{"formula": "diamond (carbon)", "case": "S(C) center, N↑ − N↓ equivalent to 0 μB at q = 0 and 1 μB at q = -1", "xc": "HISS", "mass-weighted lattice relaxation ΔQ between the 0 and -1 charge states [amu^½ Å]": 0.70, "maximum atomic displacement between charge states 0 and -1 [Å]": 0.10}
{"formula": "bixbyite In2O3", "sg": "Ia-3", "case": "C on O's site next to interstitial H, net spin 1 μB at charge +2 and 0 μB at charge +1", "xc": "HISS", "remark": "it has rearranged away from the named sites; one charge is never the lowest (negative U)", "mass-weighted lattice relaxation ΔQ between the +2 and +1 charge states [amu^½ Å]": 2.74, "maximum atomic displacement between charge states +2 and +1 [Å]": 0.20}
{"formula": "hafnium oxide (HfO2)", "sg": "Pca2_1, no. 29", "case": "W(Hf) center, N↑ − N↓ equivalent to 2 μB at q = 0 and 3 μB at q = -1", "xc": "HISS", "mass-weighted lattice relaxation ΔQ between the 0 and -1 charge states [amu^½ Å]": 4.16, "maximum atomic displacement between charge states 0 and -1 [Å]": 0.29}
{"formula": "anatase titanium dioxide", "sg": "I4_1/amd, no. 141", "case": "Zn(Ti) center, N↑ − N↓ equivalent to 1 μB at q = +1 and 0 μB at q = 0", "xc": "r²SCAN", "remark": "the same atoms are lower as another defect", "mass-weighted lattice relaxation ΔQ between the +1 and 0 charge states [amu^½ Å]": 2.31, "maximum atomic displacement between charge states +1 and 0 [Å]": 0.18}
{"formula": "α-quartz SiO2", "sg": "P3221", "case": "As on Si's site next to Zr on Si's site, net spin 0 μB at charge +1 and 1 μB at charge 0", "xc": "HISS", "remark": "one charge is never the lowest (negative U)", "mass-weighted lattice relaxation ΔQ between the +1 and 0 charge states [amu^½ Å]": 7.78, "maximum atomic displacement between charge states +1 and 0 [Å]": 0.76}
{"formula": "S_O near the a-Al2O3/monolayer MoS2 interface", "case": "d = 6.6 Å from interface 1 into a-Al2O3, local coordination 3 × Al", "xc": "HSE06+D3(BJ)", "remark": "one site in one model; includes a wider rearrangement of the stack; this method missed its lab check; includes rebonding", "1D configuration coordinate offset ΔQ, charge states +2/0 [amu^½ Å]": 20.4}
{"formula": "3C-silicon carbide", "sg": "F-43m, no. 216", "case": "Rh(Si) center, N↑ − N↓ equivalent to 1 μB at q = 0 and 2 μB at q = -1", "xc": "DD-r2SCAN", "mass-weighted lattice relaxation ΔQ between the 0 and -1 charge states [amu^½ Å]": 0.69, "maximum atomic displacement between charge states 0 and -1 [Å]": 0.07}
{"formula": "rutile tin dioxide", "sg": "P4_2/mnm, no. 136", "case": "Fe(Sn) center, N↑ − N↓ equivalent to 4 μB at q = 0 and 5 μB at q = -1", "xc": "HSE06", "mass-weighted lattice relaxation ΔQ between the 0 and -1 charge states [amu^½ Å]": 1.64, "maximum atomic displacement between charge states 0 and -1 [Å]": 0.13}
{"formula": "bixbyite yttrium oxide", "case": "Si(Y) center, Y site in a shell of 6 O, mean radius 2.28 Å, charge states -1 and -2 with net moments of 0 μB and 1 μB respectively, the -2 state being metastable", "xc": "r²SCAN", "remark": "it has rearranged away from the named sites; one charge would lose its carrier to a band", "mass-weighted lattice relaxation ΔQ between the -1 and -2 charge states [amu^½ Å]": 2.78, "maximum atomic displacement between charge states -1 and -2 [Å]": 0.14}
{"formula": "wurtzite AlN", "sg": "P63mc", "case": "As on N's site, net spin 1 μB at charge +3 and 2 μB at charge +2", "xc": "DD-r2SCAN", "remark": "the spin is unsure", "mass-weighted lattice relaxation ΔQ between the +3 and +2 charge states [amu^½ Å]": 6.22, "maximum atomic displacement between charge states +3 and +2 [Å]": 0.66}
{"formula": "interstitial hydrogen near the interface between SiO2 and Si(111)", "case": "Δz = 0.8 Å into Si from interface 1, 2 Si bonded in the +1 state, 1 Si in the -1 state", "xc": "HSE06", "remark": "one site in one model; its depth differs with its charge; this method missed its lab check; includes rebonding", "1D configuration coordinate offset ΔQ, charge states +1/-1 [amu^½ Å]": 5.6}
{"formula": "tetragonal SrTiO3", "sg": "I4/mcm", "case": "Cu on Ti's site, net spin 1 μB at charge 0 and 2 μB at charge -1, in a metastable form at charge 0", "xc": "HSE06", "remark": "may be a broken-symmetry spin state; depends on the cell's size; may include a distortion of the host itself", "mass-weighted lattice relaxation ΔQ between the 0 and -1 charge states [amu^½ Å]": 2.64, "maximum atomic displacement between charge states 0 and -1 [Å]": 0.17}